Simulation summary

- Li3PSe4 (P-43m): LDA cell volume per atom 28.2 Å^3/atom